{"compound": "alpha-PtNa₂O₃", "system": "(133̄) face", "method": "r2SCAN meta-GGA", "γ_surf [J m⁻²]": 1.15}
{"compound": "Rb7Li5Cd3Mn2Fe2Se14", "space_group": "Cm", "method": "r²SCAN+rVV10", "maximum local magnetic moment [μB]": 4.12, "spontaneous magnetization [T]": 0.00, "energy of the lowest non-ferromagnetic order relative to the ferromagnetic state [meV per magnetic atom]": -229}
{"compound": "CaRuO5", "space_group": "P21/c", "method": "r2SCAN meta-GGA", "density [g/cm^3]": 3.63, "decomposition energy (negative if stable) [meV per atom]": 96, "cohesive energy [eV atom⁻¹]": 4.69}
{"compound": "W₄B (tungsten boride)", "space_group": "Cmcm, orthorhombic", "system": "compare: mixture", "method": "BEEF-vdW against the same mixture relaxed again", "ΔE vs. competing-phase mixture (BEEF-vdW) [meV per atom]": 22}